Computed values

1. alpha-quartz GeO2 in P3121, substitutional Mg on the Ge site (Mg_Ge), charge +1, spin 3/2, about C2 symmetry, nucleus: Ge with 4 O at 1.72 to 1.82 Å, 1.82 Å from the atom with the most spin, mean of 2 alike: PBEsol on HSE06 geometries (remark: a lower, rearranged state exists; the ground state is unsure) nuclear quadrupole coupling constant CQ of ⁷³Ge -33.9 MHz, Voronoi atomic spin population ρ -0.012 electrons
2. Si dangling bond with one Ge, one O and one Si neighbour near the interface of HfO2/SiO2 on (001)-oriented Si0.5Ge0.5 strained to Si, 0.7 Å into the Si0.5Ge0.5 from interface 1, the upper (001) face of Si0.5Ge0.5 against SiO2, total charge +1, reaction: Si-H → bare Si + H in a nearby bond: r2SCAN + transition-state theory with a kT/h prefactor (remark: one path at one site in one model; the same calculation in HSE06 missed its lab check) log10 kr (s⁻¹, ZPE-corrected, T = 125 °C) 3.6, log10 kr (s⁻¹, ZPE-corrected, T = 400 °C) 7.7
3. α-quartz SiO2(10-10) terminated by vicinal silanols at 7.6 per nm², reaction O-H* + WF6 → O-WF5* + HF (first ligand exchange), 1.31 nm² cell: r2SCAN+rVV10 bond distance of the new W-O bond in the product state 1.84 Å
4. gallium arsenide (GaAs) in F-43m, Al on Ga's site at the As core of the 90° Shockley partial, Burgers vector 1/6⟨112⟩, line along ⟨110⟩, glide plane (111), core structure: glide set, with the double-period reconstruction, one defect per 16.0 Å of line: HSE06 on r2SCAN geometries (remark: not checked against measurements) equilibrium charge state q at the dislocation core for EF = E_VBM + Eg/2 0.00 e, equilibrium charge state q in the bulk for EF = E_VBM + Eg/2 0.00 e, Fermi level above the bulk VBM at which the defect at the core changes between charge states 0 and -3 0.94 eV
5. amorphous oxide of In and Zn in the atomic ratio 5:1, O atom (bonded to 2 In and 2 Zn; 3.79 Å from the defect) at an O vacancy holding one H (charge +1; as H on metal; the missing O was bonded to 3 In; nearest metals In at 2.0 Å, In at 2.0 Å, In at 2.2 Å, Zn at 3.3 Å and In at 3.6 Å): DFT-r2SCAN (remark: not checked against measurements; a learned potential made the glass; without the cell's charged background, about 0.2 eV higher per unit of positive charge; with the core hole its sign may differ) initial-state oxygen 1s core-electron binding energy minus its mean value in the film without defects -0.17 eV, initial-state O 1s core-level binding energy shift relative to the same atom in the defect-free structure 0.05 eV
6. cubic AlP, substitutional Mn on the Al site (Mn_Al), with the pure elements as reservoirs: DFT-HSE06 (remark: a hybrid suits this metal reservoir poorly; not checked against measurements) defect formation energy with EF halfway between the VBM and CBM 0.78 eV, favored charge state for the Fermi level at the gap center -1 e, charge-state +1 formation energy (EF at the VB maximum) 1.08 eV, charge-state 0 formation energy (EF at the VB maximum) 1.25 eV, charge-state -1 formation energy (EF at the VB maximum) 1.92 eV
7. polar orthorhombic (Pca21) HfO2 with Al on 3.12% of the cation sites and V on 3.12% of the cation sites, stress-free, one quasi-random Hf30AlVO64 cell, uniform polarization reversal with oxygen crossing the cation planes, through Pbcm: DFT-r2SCAN (remark: the same calculation in r2SCAN+rVV10 missed its lab check; real films switch at far lower fields) intrinsic Ec from the steepest slope of the path (forward) 16.1 MV/cm, backward-switching intrinsic Ec, from the steepest gradient of the energy–polarization path 16.9 MV/cm
8. freestanding (001)-oriented Hf0.5Zr0.5O2 thin film 6 cation layers thick, cut from the ferroelectric orthorhombic Pca2_1 phase, polar axis c, Hf and Zr in alternate planes, 1×2 cell, with 2 × (OH⁻ added on the positive face and H⁺ added on the negative face), doped with 1 Mg for Hf and 1 O vacancy per 53 Å² cell, dopants in the outermost cation layer at the polarization's positive face: LDA on r2SCAN+rVV10 geometries (remark: not checked against measurements) solution energy of Mg taking up rock-salt MgO and giving off monoclinic HfO2 0.461 eV per Mg
9. vapor-phase conversion of IrCl(CO)2 into IrHClI(CO)2 via HI oxidative addition: ωB97X-D3(BJ) Hirshfeld atomic charge q(Ir) in the product 0.17 e
10. the intermediate in the aqueous cleavage of the Si-N bond of Si(SiH3)3-NHSiH3 (a cluster model of silicon-rich nitride) by OH⁻, 3 further explicit waters, etchant at 1 mol/L, associative path; at this point: adduct: ωB97M-V/SMD//B3LYP-D4 Si(central)–N(leaving) Wiberg index 0.73, central Si atomic charge (IAO) 0.73 e, IAO atomic charge on the departing N atom -1.13 e, Wiberg bond order (WBO) of the new silicon–oxygen bond 0.43
11. Mo(110) covered by a half-monolayer O adlayer in threefold hollows, (2×1) periodicity, recoil ejection of Mo from the surface, kick along the outward normal to the Mo atom, which has 10 Mo-Mo and 2 Mo-O bonds to the surface and lies 1.12 Å below the highest atom, 1.12 nm² cell at 0 K: DFT-r2SCAN ⟨d(Mo-Mo)⟩ to the surface before the kick 2.90 Å, mean molybdenum-oxygen bond length to the surface before the kick 2.06 Å, Bader partial charge on the recoil molybdenum atom before it is kicked 0.55 e, avg. Bader charge (bonded Mo neighbors, pre-kick) 0.27 e, avg. Bader charge (bonded O neighbors, pre-kick) -0.99 e
12. reaction Pt(acac)2(g) + 19 O3(g) → Pt(s) + 6 CO2(g) + 4 CO(g) + 19 O2(g) + 7 H2O(g), acac: acetylacetonate: RPBE//rev-vdW-DF2 (remark: this method missed its lab check, putting depositions too far uphill) electronic energy of reaction -63.75 eV, ΔG at 200 °C with each gas at 1 bar -75.15 eV, ΔG at 300 °C with each gas at 1 bar -77.51 eV, ΔG at 400 °C with each gas at 1 bar -79.83 eV
13. CH2CCHCHCHCCH on Rh(100): rev-vdW-DF2 d_min(C–Rh), adsorbate C to surface Rh 2.03 Å, d_min(H–Rh), adsorbate H to surface Rh 1.98 Å, longest C-C bond length in the adsorbate 1.47 Å, adsorbate C–H bond length 1.15 Å
14. wurtzite AlN, Hf–Ti defect pair (Hf_Al–Ti_Al), charge -1, spin 3/2, about C1 symmetry, nucleus: Al with 4 N at 1.82 to 1.91 Å, 3.18 Å from the atom with the most spin: DD-PBE0 on HSE06 geometries (remark: the ground state is unsure) aluminum-27 nuclear quadrupole coupling eQV_zz/h -4.58 MHz, Voronoi atomic spin population ρ 0.013 electrons
15. hafnium zirconium oxide (HfZrO4) in Pc, W–vacancy defect pair (W_Hf–V_Hf), polar orthorhombic phase, Hf and Zr in alternate (001) planes, charge -1, spin 1/2, about C1 symmetry, nucleus: O with 2 Zr at 2.15 to 2.28 Å, 2 Hf at 2.17 to 2.25 Å and 1 O at 2.23 Å, 2.23 Å from the atom with the most spin: r2SCAN on HSE06 geometries (remark: this charge is never the stable one; in a test radical the isotropic part was over 25% off the all-electron value) ¹⁷O hyperfine coupling (Axx + Ayy + Azz)/3 -52.3 MHz, uniaxial hyperfine constant b of the oxygen-17 nucleus (A∥ = a + 2b) -28.1 MHz
16. beta-Ga2O3 in C2/m, Ti–vacancy defect pair (Ti_Ga–V_O), on the Ga site with 6 O neighbours at a mean 2.00 Å and the O site with 3 Ga neighbours at a mean 1.87 Å, net spin 1 μB at charge +2 and 0 μB at charge +1, in a metastable form at charge +2: DFT-r2SCAN (remark: one charge is never the lowest (negative U); the pair isn't bound at some charges; such barriers missed their lab check, and real ones can be far lower) classical electron trapping barrier from configuration-coordinate potential energy curves, defect charge +2 before capture 0.20 eV, Marcus electron-capture barrier, q = +2 0.23 eV
17. interstitial H near the interface of nitrided SiO2 on Si(110), 0.5 Å into the amorphous SiO2 from interface 1, bonded to 1 N at charge +1, bonded to 1 Si at charge -1: DFT-r2SCAN (remark: one site in one model; shallow levels aren't counted) single stable charge state over the full range of EF in the Si gap 1 e
18. the aqueous cleavage of the Si-Ge bond of SiH2(GeH3)-GeH3 (a cluster model of SiGe) by F⁻, 4 further explicit waters, etchant at 1 mol/L, associative path: ωB97M-V/C-PCM//B3LYP-D4 (remark: this method missed its lab check; the change with temperature is unreliable; ωB97M-V's barriers for Ge and SiGe are far above those from measured etch rates) log10 of the reaction rate per bond in 1/s from the Eyring equation at 80 °C with 1 M etchant 1.6
19. a bilayer of SnSSe (Se-Sn-S from the bottom) on ZrSe2 with its upper layer shifted 5/6 of the cell's long diagonal from AbC CbA stacking, sites lettered from the bottom, anions in capitals, strained to a common lattice, AbC AcB is at 1/3: r2SCAN+rVV10 (remark: not checked against measurements) relative energy ΔE (reference: AbC AcB stacking) 52.28 meV per unit cell, spacing of the atomic planes bounding the van der Waals gap 3.502 Å, electrostatic potential offset between vacuum plateaus (top minus bottom) -246.9 mV
20. wurtzite GaN in P63mc, P on N's site next to interstitial Be, charge +1, spin 1/2, about Cs symmetry, nucleus: Ga with 4 N at 1.93 to 1.97 Å, 3.88 Å from the atom with the most spin: DD-PBE0 on HSE06 geometries (remark: this charge is never the stable one) e²qQ/h for ⁶⁹Ga 9.34 MHz, Voronoi atomic spin population ρ 0.006 electrons
21. InGaZnO4 in P2/m, Li on Zn's site next to Zn on Ga's site, Ga and Zn ordered in rows, charge +1, spin 3/2, about C1 symmetry, nucleus: Li with 5 O at 1.91 to 2.31 Å, part of the defect, 1.97 Å from the atom with the most spin: DFT-HSE06 contact hyperfine coupling to the lithium-7 nucleus -2.20 MHz, lithium-7 axial hyperfine parameter (A∥ − a_iso)/2 1.04 MHz, ⁷Li quadrupolar coupling constant CQ 0.13 MHz, Voronoi atomic spin population ρ -0.009 electrons, s contribution to the site's PAW-sphere spin magnetisation -0.001 electrons, net p-electron spin within the atom's projector augmented-wave sphere -0.002 electrons
22. amorphous oxide of Ga and Zn in the atomic ratio 2:1, Ga atom (bonded to 4 O; 3.33 Å from the defect) at an O vacancy holding two H (charge +2; as one H on metal and a hydroxyl; the missing O was bonded to 2 Ga and 1 Zn; nearest metals Ga at 1.8 Å, Ga at 1.9 Å, Zn at 3.2 Å, Ga at 3.4 Å and Ga at 3.5 Å): DFT-r2SCAN (remark: not checked against measurements; a learned potential made the glass; without the cell's charged background, about 0.2 eV higher per unit of positive charge; with the core hole its sign may differ) initial-state gallium 1s core-electron binding energy minus its mean value in the film without defects 0.23 eV, initial-state Ga 1s core-level binding energy shift relative to the same atom in the defect-free structure 0.07 eV
23. Si(100)-(2×1), with one H on each dimer atom, after adding 5.1 HCl per nm², one impact of a neutral 25 eV Ar atom, incident along the normal, aimed at a point 0.1 Å from the highest Si atom, on a line that passes 1.65 Å from Cl 1.1 Å above the top and 0.10 Å from Si at the top, slab at 0 K, depths below the host's highest atom, negative above it: r2SCAN molecular dynamics (remark: one trajectory, not a mean) distance from the impinging particle to its closest neighbor after 1.2 fs of simulation time 3.66 Å, distance from the impinging particle to its closest neighbor after 7.1 fs of simulation time 3.10 Å, distance from the impinging particle to its closest neighbor after 13 fs of simulation time 2.58 Å, distance from the impinging particle to its closest neighbor after 19 fs of simulation time 2.19 Å, distance from the impinging particle to its closest neighbor after 26.9 fs of simulation time 1.78 Å, distance from the impinging particle to its closest neighbor after 31.5 fs of simulation time 1.62 Å
24. aqueous cleavage of the Al-O bond of Al(OH)2(H2O)-OSi(OH)3 (a cluster model of a silicate of Al) by water (helped by NH3), 3 further explicit waters, etchant at 1 mol/L, hydrolysis: ωB97M-V/SMD//B3LYP-D4 (remark: this method missed its lab check; the metal has fewer neighbors than in many solids, so may react far more easily than its film; the metal may hold too few waters; ωB97M-V's barriers on metals are below measured ones; forms with a further bridge, which can be much lower, were left out) electronic part (gas phase) of the Gibbs activation barrier at 25 °C 47.8 kJ mol⁻¹, contribution of implicit solvation to the free energy of activation at 25 °C 35.0 kJ mol⁻¹, ΔZPE term of the free-energy barrier ΔG‡ at 25 °C -11.9 kJ mol⁻¹, thermal enthalpy contribution to the Gibbs free energy of activation at 25 °C -0.4 kJ mol⁻¹, entropy term (-TΔS) of the free energy barrier at 25 °C -0.6 kJ mol⁻¹